Computed values

tetragonal Ba2InO3F [P4/nmm] ((001) plane strained biaxially by +2%) was studied in r²SCAN, where its strain energy per atom equals 6.621 meV per atom and its average in-plane stress (σxx + σyy)/2 (tensile > 0) equals 2.957 GPa.

Within r²SCAN, tetragonal ZrAuGa2 [P4/mmm] is found to have an intrinsic resistivity at 300 K of 19.1 μΩ cm.

hexagonal Mn2Ge [P63/mmc] ([0001], [11-20] shear strain component = +1.5%) was studied in PBEsol+DMFT, where its maximum PM-phase persistent d-shell moment equals 3.241 μ_B and its largest equal-time local magnetic moment of any d shell equals 3.462 μ_B.

tetragonal Sc2GeSi2 [P4/mbm] was studied in r²SCAN, where its ρ_calc equals 4.068 g/cc, its average nearest-neighbor distance equals 2.563 Å, its length of lattice vector a equals 6.749 Å, its lattice parameter c equals 3.920 Å and its average nearest-neighbor distance at the 4-coordinate Ge site equals 2.680 Å.